Calculated properties

Within r2SCAN+rVV10, cation-deficient wurtzite Zn0.67Mg0.33O with 4.17% of cation sites vacant to compensate Si on 4.17% of cation sites (stress-free, one quasi-random Zn28Mg16Si2O48 cell) is found to have a mean Born effective charge of zinc at right angles to the c axis of 2.00 e, an average Born effective charge of Zn along the c axis of 2.05 e, a mean Born effective charge of magnesium at right angles to the c axis of 1.89 e, an average Born effective charge of Mg along the c axis of 1.98 e, a mean Born effective charge of silicon at right angles to the c axis of 3.15 e and an average Born effective charge of Si along the c axis of 3.19 e.